DFT results

Task: estimate the PBE0-D3(BJ)/SMD//B3LYP-D4 result for HCl-mediated Si–O bond scission in the SiO2 model cluster SiF3-OSi(OH)3 in water (3 further explicit waters, etchant at 1 mol/L, its parts already together, associative path) (remark: this method missed its lab check).
Answer: Gibbs energy barrier at 25 °C (largest rise from the reactants or any minimum reached first) 78.3 kJ/mol and log10 of the Eyring rate per bond in s⁻¹ (25 °C, 1 mol/L of preassociated etchant) -0.9

Q: What does ωB97M-V//ωB97X-D3(BJ) give for the gas-phase dissociation BF3(NHMe2)⁺ (in loosely held pieces) → BF3 + HNMe2⁺ (remark: not checked against measurements)?
A: The dissociation energy at 0 K is 0.21 eV.

Task: estimate the rev-vdW-DF2//r2SCAN+rVV10 result for (cyclopentadienyl)tris(dimethylamido)hafnium adsorbed on a full inhibitor layer of ethanol (bound by EtOH → C2H5O* + ½ H2; 6.7 per nm²) on clean W(110) surface (1.48 nm² cell) (remark: not checked against measurements).
Answer: molecular adsorption energy (negative if bound) -0.66 eV

Task: estimate the PBEsol result for adsorbed W cluster of size n = 5 on Pt(111) (unreacted with the surface) (remark: the same calculation in r2SCAN+rVV10 missed its lab check; rests on an intact structure that is metastable against reacting with the surface).
Answer: energy of the heaped or upright form less the flat-lying form 0.33 eV

Q: What does r2SCAN+rVV10//rev-vdW-DF2 give for the reaction RuH(PF3)* → RuH* + PF3* on Al-terminated RuAl(100) (remark: this method puts whole depositions too far uphill; an adsorbate has partly split)?
A: The reaction energy (each species adsorbed separately) is 0.74 eV.

Task: estimate the RPBE//rev-vdW-DF2 result for the reaction SiF(CH3)3* → Si(CH3)3* + F* on Mo(110) (remark: the reactant is unbound in this method, so this means little).
Answer: activation barrier from the adsorbed reactant 1.13 eV

Task: estimate the transition-state theory on ωB97M-V//r2SCAN+rVV10 result for the reaction SiH3Me → SiH2Me* + H* (SiH3Me = methylsilane) on OH-terminated amorphous Al2O3 (7.2 OH nm⁻²) (1.11 nm² cell, gas at 10 Pa) (remark: r2SCAN+rVV10 missed its lab check on sticking probabilities; includes a surface proton's move; one patch of a glass that a learned potential made; the product can fall back, so it assumes a further step that takes 1 s; the slab has a lower form; with estimated vibrations).
Answer: log10 of the net rate per site in s⁻¹, ignoring competing reactions (150 °C) -18.1, log10 of the net rate per site in s⁻¹, ignoring competing reactions (250 °C) -17.4, log10 of the net rate per site in s⁻¹, ignoring competing reactions (350 °C) -16.9 and log10 of the net rate per site in s⁻¹, ignoring competing reactions (450 °C) -16.5

Task: estimate the ωB97M-V//ωB97X-D3(BJ) result for the gas-phase dissociative ionization e⁻ + SnH2(vinyl) → SnH(vinyl)⁺ (rearranged) + H + 2 e⁻ (remark: not checked against measurements).
Answer: thermochemical threshold energy at 0 K 8.52 eV

Q: What does r2SCAN give for an In atom (bonded to 5 O; 3.22 Å from the defect) at an O vacancy holding one H (charge -1; as H on metal; the missing O was bonded to 2 In and 1 Ga; nearest metals Zn at 1.5 Å, In at 1.9 Å, Zn at 2.1 Å, Zn at 2.6 Å and Ga at 3.0 Å) in a-InGaZnO4 model prepared by cooling at 270 K/ps (remark: not checked against measurements; a learned potential made the glass; metals trap two of the electrons, and in HSE06 such forms are almost never as stable as charge +1; includes a lasting rearrangement of the glass; without the cell's charged background, about 0.2 eV higher per unit of positive charge; with the core hole its sign may differ)?
A: The initial-state In 1s binding-energy shift (relative to its element's mean in the defect-free film) is -0.04 eV and the initial-state In 1s binding-energy shift (relative to the same atom without the defect) is -0.20 eV.

Q: What does r2SCAN give for trigonal SiO2 (silicon(IV) oxide) (space group P3121) (α-quartz structure, in compression along [2-1-10], other stresses relaxed)?
A: The volume change (at 0.8% compressive strain) is -0.6 %, the volume change (at 2% compressive strain) is -1.5 %, the volume change (at 4% compressive strain) is -2.9 %, the volume change (at 6% compressive strain) is -4.4 %, the volume change (at 8% compressive strain) is -6.0 % and the volume change (at 10% compressive strain) is -7.5 %.

Q: What does HSE06 give for a complex of a carbon monovacancy and a phosphorus-on-silicon substitution (VC–PSi) in 3C-carborundum (in its lowest form at each charge) (remark: not checked against measurements)?
A: The lowest principal value of the elastic dipole (positive if it expands the crystal) (charge 0) is -19.3 eV, the middle principal value of the elastic dipole (positive if it expands the crystal) (charge 0) is -2.1 eV and the highest principal value of the elastic dipole (positive if it expands the crystal) (charge 0) is 11.6 eV.

Q: What does rev-vdW-DF2 give for the reaction cyclo[C(CH2CH3)(SiI3)CHCHCHCH]* → cyclo[C(CH2CH3)(SiI2)CHCHCHCH]* + I* on Si-terminated CoSi2(111) (remark: not checked against measurements)?
A: The reaction energy (each species adsorbed separately) is -1.49 eV.

Q: What does r2SCAN give for an O atom (neighbours Ga at 1.82 Å (which has 3 O), Ga at 1.87 Å (4 O), Ga at 1.99 Å (5 O); 3.69 Å from the defect) at interstitial H (charge 0; as a hydroxyl; nearest metals Ga at 2.2 Å, Ga at 2.6 Å, Ga at 2.7 Å, Ga at 2.7 Å and Ga at 2.7 Å) in Ga2O3 in the amorphous phase (remark: a learned potential made the glass; this form is never the stable one in HSE06)?
A: The net s spin on the atom (in its PAW sphere) is 0.007 electrons and the net p spin on the atom (in its PAW sphere) is 0.051 electrons.

Q: What does r2SCAN+rVV10 give for atomic Br adsorbed on Ru(0001), with a full layer of H in fcc hollows (coverage 0.99 per nm²) (remark: a bond of the surface opens)?
A: The shortest bond from adsorbate Br to surface Ru is 2.62 Å.

Task: estimate the r2SCAN result for a hydroxyl's O at interstitial H (charge -1; with two electrons trapped on metals) in amorphous In-Ga-Zn oxide (In:Ga:Zn = 2:2:1) (remark: such values missed their lab check; a learned potential made the glass; some sites may ionize in a larger cell; some sites aren't minima in HSE06; some sites include a lasting rearrangement of the glass; most sites are probably less stable than at charge +1).
Answer: size of the quadrupole coupling C_Q of ¹⁷O (mean over 32 sites) 5.34 MHz, size of the quadrupole coupling C_Q of ¹⁷O (lowest of 32 sites) 1.76 MHz, size of the quadrupole coupling C_Q of ¹⁷O (highest of 32 sites) 7.24 MHz, scatter (1σ) of the size of the quadrupole coupling C_Q of ¹⁷O (over 32 sites) 1.11 MHz, size of the quadrupole coupling C_Q of ¹⁷O (mean over the 4 sites where it's bonded to 2 In) 5.81 MHz and size of the quadrupole coupling C_Q of ¹⁷O (mean over the 4 sites where it's bonded to 2 In and 1 Ga) 5.62 MHz

Q: What does LAK on r2SCAN geometries give for a Zn atom (bonded to 4 O; 2.29 Å from the defect) at an O vacancy holding one H (charge +1; as H on metal; the missing O was bonded to 1 In and 3 Zn; nearest metals Zn at 2.0 Å, In at 2.1 Å, Zn at 2.4 Å, Zn at 2.5 Å and Zn at 3.4 Å) in amorphous In-Ga-Zn oxide (In:Ga:Zn = 3:1:2) (remark: such values missed their lab check; a learned potential made the glass)?
A: The quadrupole coupling C_Q of ⁶⁷Zn is 36.4 MHz.

Task: estimate the r2SCAN+rVV10 result for the reaction SiHCl3(g) → SiHCl2* + Cl* (dissociative adsorption) at the two atoms of one dimer (bare Si and bare Si) on otherwise H-covered Si(001) with a (2×1) reconstruction (2.36 nm² cell) (remark: not checked against measurements).
Answer: adsorption energy before reaction (negative if bound) -0.36 eV and reaction energy (from the separated reactants to the product) -2.42 eV

Q: What does ωB97M-V//PBE0-D3(BJ) give for the gas-phase reaction La(OMe)3 + H2O → La(OH)(OMe)2 + MeOH (remark: not checked against measurements; the saddle lies below the separated products; the reactants first form a complex; the barrier from the reactants' complex may be much higher)?
A: The activation enthalpy at 298 K (one step, from separated reactants) is -63.3 kJ/mol, the Gibbs energy of activation at 298 K and 1 bar (one step, from separated reactants) is -18 kJ/mol, the Gibbs energy of activation at 500 K and 1 bar (one step, from separated reactants) is 14 kJ/mol and the Gibbs energy of activation at 700 K and 1 bar (one step, from separated reactants) is 46 kJ/mol.

Task: estimate the transition-state theory on optB88-vdW//r2SCAN+rVV10 result for the reaction HfI4 → HfI3* + I* on OH-terminated amorphous TiO2 (4.1 OH nm⁻²) (1.46 nm² cell, gas at 10 Pa) (remark: r2SCAN+rVV10 missed its lab check on sticking probabilities; one patch of a glass that a learned potential made; other bonds change too; the product can fall back, so it assumes a further step that takes 1 s; with estimated vibrations).
Answer: log10 of the net rate per site in s⁻¹, ignoring competing reactions (150 °C) -6.3, log10 of the net rate per site in s⁻¹, ignoring competing reactions (250 °C) -5.2, log10 of the net rate per site in s⁻¹, ignoring competing reactions (350 °C) -4.5 and log10 of the net rate per site in s⁻¹, ignoring competing reactions (450 °C) -4.8

Task: estimate the r2SCAN+rVV10 result for wurtzite GaN with Zn on 25% of the cation sites and Hf on 25% of the cation sites (stress-free, one quasi-random Ga24Zn12Hf12N48 cell).
Answer: volume per cation site 24.61 Å³, c/a ratio 1.576 and mean internal parameter u 0.3853

Task: estimate the ωB97M-V/SMD//B3LYP-D4 result for the aqueous oxidation of the Si-H bond of Si(GeH3)F2-H (a cluster model of SiGe) by peracetic acid (3 further explicit waters, etchant at 1 mol/L, multistep oxidation) (remark: this method missed its lab check).
Answer: electronic energy of the reactant complex relative to the separated reactants -31.9 kJ/mol, electronic energy of the first transition state relative to the separated reactants (Si-O forms and H transfer) -19.8 kJ/mol, electronic energy of the intermediate relative to the separated reactants (adduct) -27.0 kJ/mol, electronic energy of the second transition state relative to the separated reactants (H-O forms, Si-H breaks, O-O breaks and H transfer) 20.0 kJ/mol and electronic energy of the product complex relative to the separated reactants -504.4 kJ/mol

Task: estimate the HSE06 result for an O vacancy near the interface of amorphous Al2O3 on amorphous SiO2 (0.6 Å into the amorphous Al2O3 from interface 1, at a site bonded to 1 Al + 1 Si) (remark: one site in one model; shallow levels aren't counted; a lower structure may be missing).
Answer: stable charge with the Fermi level at the VBM of amorphous Al2O3 2 e and stable charge with the Fermi level at the CBM of amorphous Al2O3 0.00 e

Q: What does r2SCAN+rVV10 give for the reaction AsH3(g) + CH3* → AsH2* + CH4(g) (exchange with a surface group; the molecule's H atom bonds to the surface group's C atom, and the rest of the molecule stays on the surface) at a surface Ga atom on otherwise clean (110)-oriented GaAs surface (a neighbouring As bears H, 1.35 nm² cell)?
A: The zero-point correction to the activation barrier (from the adsorbed state) is -0.08 eV, the zero-point correction to the transition-state energy (relative to the separated reactants) is -0.02 eV, the zero-point correction to the adsorption energy before reaction is 0.06 eV and the zero-point correction to the reaction energy (from the separated reactants to the separated products) is 0.07 eV.

Q: What does PBEsol give for a complex of antimony on a lattice site and sulfur on a lattice site (SbGe–SGe) in diamond-cubic germanium (at the measured lattice, charge +1, C3v symmetry)?
A: The mean distance from S to 3 Ge neighbours (for the defect's S, 64-site cell, one k-point) is 2.399 Å.